According to PET-OMat-S (machine-learned potential), PtNiSi [F-43m] has a mean atomic volume of 14.7 Å3/atom.

At the GGA-PBEsol level, SnGeSi2P4 [I-4] shows a mean atomic volume of 19.4 Å3/atom.

According to TPSS, SrLiSn [P63/mmc] ((0001) in-plane biaxial strain of +1.5%) has a mean atomic volume of 29.3 Å3/atom.

At the GGA-PBEsol level, In3Al4P3As4 [R3m] (at 1.5 GPa) shows a mean atomic volume of 23.5 Å3/atom.